Simulation summary

Formula	System	Method	Remark	Absolute IR intensity A per cell (E-field perpendicular to the surface) [km/mol]
(NH$_2$ + H)/Si(100)-(2×1) with one pair on every dimer and all pairs oriented alike along the row	band of the wag of NH2 bonded to Si (mixed with the Si-N stretch of NH2 bonded to Si; 4 modes per cell) at the reacting site before the step N-H* + MoO2Cl2 → N-MoO2Cl* + HCl, 1.2 nm² cell	rev-vdW-DF2	not checked against measurements	200
α-cristobalite SiO2(101) with 4.9 single silanols per nm²	band of the Hf-O stretch of OH bonded to Hf (mixed with the bend of OH bonded to Hf; the 2nd highest in wavenumber of 3 such; one mode per cell) at the reacting site before the step Hf-O-H* + ZrCl4 → Hf-O-ZrCl3* + HCl (earlier: HfCl4 binds at O-H and loses Cl as HCl, then H2O replaces the grafted group's Cl with OH, releasing HCl (three times)), 1.6 nm² cell	rev-vdW-DF2	not checked against measurements; less sure, as it couples to atoms that were held	1.0